First-principles data

HSE06 predicts that Al2C3N6 (space group R-3c) (temperature: 300) has a lattice thermal conductivity along the most conductive direction at 300 K from the Boltzmann transport equation with HSE06 of 17.12 W/(m K), a directionally averaged lattice thermal conductivity κ_L of the isotopically pure crystal at 300 K from the HSE06 phonon BTE of 13.56 W/(m K), a Γ_4ph/Γ_total of heat-carrying modes (300 K, BTE, HSE06) of 13.9 %, a thermal-conductivity-weighted median phonon mean free path at 300 K from HSE06 BTE calculations of 28.3 nm, an a-axis lattice thermal conductivity at 300 K (BTE, HSE06) of 11.76 W/(m K) and a κ_L along b at 300 K (BTE, HSE06) of 11.76 W/(m K).

r²SCAN+rVV10 predicts that BiCsMg2Se (space group Cmcm) has a G-modulus of 9 GPa and an elastic modulus of 23 GPa.

r2SCAN predicts that Ge4O18Si5 (space group C2) has an optical dielectric constant of 2.62, a lowest optical phonon frequency ω_opt(Γ) of 46 cm⁻¹ and a maximum zone-center phonon frequency with LO-TO splitting of 1233 cm⁻¹.

r2SCAN gives AlLu3O9SiYb (space group P2_1/c) a total magnetic moment per atom of 0.00 Bohr magnetons per atom.

r2SCAN gives ClGa3Ge3Na4O12 sodalite a G-modulus of 21 GPa and an elastic modulus of 56 GPa.

HSE06 predicts that CuF4Zn (space group C2/m) (temperature: 300) (remark: without scattering by spins) has a lattice thermal conductivity along the most conductive direction at 300 K from the Boltzmann transport equation with HSE06 of 6.85 W/(m K), a directionally averaged lattice thermal conductivity κ_L of the isotopically pure crystal at 300 K from the HSE06 phonon BTE of 5.54 W/(m K), an a-axis lattice thermal conductivity at 300 K (BTE, HSE06) of 5.26 W/(m K), a κ_L along b at 300 K (BTE, HSE06) of 5.81 W/(m K) and a phonon thermal conductivity along c at 300 K from Boltzmann transport calculations with the HSE06 hybrid functional of 5.19 W/(m K).

r²SCAN+rVV10 predicts that BeSe2Zn (space group I-42d) (temperature: 300) has a highest principal lattice thermal conductivity (LTC) at 300 K from an r2SCAN phonon BTE calculation of 18.74 W/(m K), a mean κ_lat at 300 K with no phonon–isotope scattering (r2SCAN phonon BTE) of 19.94 W/(m K), a four-phonon (4ph) share of scattering among the phonons responsible for heat transport at 300 K from the Peierls–Boltzmann equation in r2SCAN of 8.5 %, a phonon mean free path at 50% cumulative lattice thermal conductivity at 300 K (BTE, r2SCAN) of 176.9 nm, a lattice thermal conductivity along the a axis at 300 K from the Boltzmann transport equation with r2SCAN of 18.74 W/(m K) and a lattice thermal conductivity along the b axis at 300 K (BTE, r2SCAN) of 18.74 W/(m K).

DD-RSH-CAM predicts that Be2AlF7 (space group R-3) has a theoretical energy by which the lowest direct gap exceeds the band gap with the DD-RSH-CAM functional of 0.18 eV.

r²SCAN+U predicts that Ni4O5 (space group R-3m) has a G-modulus of 92.9 GPa and an elastic modulus of 242 GPa.

DD-r²SCANH with spin-orbit coupling predicts that Cs3KN6Re2 (space group Aem2) has a theoretical bandgap of 3.05 eV.

r²SCAN+rVV10 predicts that P4Se2Si (space group P-1) has a crystallographic density D_x of 2.99 g cm⁻³, a decomposition energy ΔE_d (compound minus competing phases) of 33 meV atom⁻¹ and an E_coh of 3.68 eV per atom.

r²SCAN+rVV10 predicts that O3PdZn2 (space group Immm) has a formation energy of -1.12 eV per atom.

r2SCAN gives AlBCu2Se4 (space group I-4) a G-modulus of 40 GPa and an elastic modulus of 104 GPa.

HSE06 gives Cd2GeHg2S6 (space group Cc) (temperature: 300) a lattice thermal conductivity along the most conductive direction at 300 K from the Boltzmann transport equation with HSE06 of 1.05 W/(m K), a directionally averaged lattice thermal conductivity κ_L of the isotopically pure crystal at 300 K from the HSE06 phonon BTE of 0.89 W/(m K), a Γ_4ph/Γ_total of heat-carrying modes (300 K, BTE, HSE06) of 21.0 %, a thermal-conductivity-weighted median phonon mean free path at 300 K from HSE06 BTE calculations of 72.4 nm, an a-axis lattice thermal conductivity at 300 K (BTE, HSE06) of 0.93 W/(m K) and a κ_L along b at 300 K (BTE, HSE06) of 0.68 W/(m K).

perturbation theory (r²SCAN) predicts that chalcopyrite CuBSe2 (space group I-42d) (temperature: 900, bands: hse06, carriers: electrons, doping: 19) has an AMSET input high-frequency relative permittivity of 8.8.

Meep, on r²SCAN with the gap of HSE06 gives Ca2N4OSrZn4 (space group R3m) a polarization extinction ratio (PER) of the wire grid at 193 nm of 40.9 dB and an optical transmission through the wire-grid polarizer (WGP) at 193 nm of 26 %.

HSE06 predicts that monoclinic lanthanum dititanate (temperature: 300) has a phonon thermal conductivity along c at 300 K from Boltzmann transport calculations with the HSE06 hybrid functional of 1.11 W/(m K).

r2SCAN predicts that Al2O7Si2 (space group C2/m) has a volume per atom of 9.8 Å3/atom.

r²SCAN+U gives RhVO4 (space group Cc) a crystallographic density D_x of 5.84 g cm⁻³ and a decomposition energy ΔE_d (compound minus competing phases) of 13 meV atom⁻¹.

HSE06 gives CrS3Si (space group P-1) a theoretical bandgap of 1.95 eV.

r²SCAN's bands fitted to HSE06's (with spin-orbit coupling) predicts that CsScSe2 (space group R-3m) (temperature: 600, bands: hse06, doping: 21) has a HSE06+SOC band gap of the bands used (negative for band overlap) of 2.06 eV.

r2SCAN gives LaAgO2 (space group P63/mmc) an α_V/3 at 300 K (r2SCAN, full QHA) of 3.2 10⁻⁶/K and an absolute ratio of negative- to positive-Grüneisen mode contributions to thermal expansion at 300 K, calculated with r²SCAN of 52 %.

r²SCAN+U gives FeTi2SbO8 (space group C2/m) a total magnetic moment per atom of 0.00 Bohr magnetons per atom.

r2SCAN predicts that Si4TiW (space group P4/mmm) has a volume per atom of 13.7 Å3/atom.

G0W0@r²SCAN gives thallium monoselenide (space group Fm-3m) a G0W0 quasiparticle lifetime of electrons 2 eV above the Fermi level of 9.3 fs, an electron IMFP at 2 eV (G0W0) of 5.3 nm, an electron IMFP at 5 eV (G0W0) of 2.3 nm, a G0W0 quasiparticle lifetime of holes 2 eV below the Fermi level of 3.8 fs and a G0W0 hole inelastic mean free path at 2 eV of 2.7 nm.

r²SCAN+rVV10 gives I8In4LaRb (space group P1) a volume per atom of 39.5 Å3/atom.

Boltzmann equation in PET-MAD, on a structure that the potential relaxed and DFT didn't gives AcTaO4 (space group P21/c) (temperature: 300) an off-diagonal share of the lattice thermal conductivity at 300 K in an MLIP-based BTE calculation of 18.49 %, a four-phonon scattering fraction for heat-carrying phonons at 300 K (BTE, MLIP) of 4.6 %, a phonon mean free path at 50% cumulative lattice thermal conductivity at 300 K (BTE, machine-learning potential) of 10.8 nm, a κ_L along a at 300 K (MLIP, BTE) of 1.95 W/(m K), a phononic thermal conductivity κ_ph parallel to the crystallographic b axis at 300 K from the BTE with a machine learning potential (MLP) of 2.35 W/(m K) and a c-axis lattice thermal conductivity at 300 K from the Boltzmann transport equation with a machine-learned potential of 3.33 W/(m K).

r2SCAN predicts that thulium monosulfide (space group Fm-3m) has a volume per atom of 19.8 Å3/atom.

r2SCAN gives CuFePd2 (space group P4/mmm) a volume per atom of 13.5 Å3/atom.

r²SCAN+rVV10 predicts that BaLi2Nb4O8 (space group P2_1/m) has a G-modulus of 82 GPa and an elastic modulus of 210 GPa.

Boltzmann equation in r²SCAN predicts that Ca9Mg2Si2Te7 (space group I4/mmm) (temperature: 300) has a κ_l,avg (300 K, phonon BTE, r2SCAN) of 3.67 W/(m K), a mean fractional phonon linewidth ⟨Γ/ω⟩ at T = 300 K from r²SCAN of 2.0 % and a wave-like tunneling fraction of the lattice thermal conductivity at 300 K from the Boltzmann transport equation with r2SCAN of 5.88 %.

r2SCAN gives ordered Mg0.25Zn0.75Au (space group R3) a spin polarization of the current (negative for minority spin) of 0.00 %, a smallest principal value of the plasma frequency tensor of 6.30 eV, a largest principal plasma frequency of 6.30 eV, an electron mean free path–resistivity product λρ_0 of 12.7 10⁻¹⁶ Ω m², a ρ × λ (best axis) of 12.6 10⁻¹⁶ Ω m² and a resistivity scaling figure of merit ρ_0 × λ (worst axis) of 12.9 10⁻¹⁶ Ω m².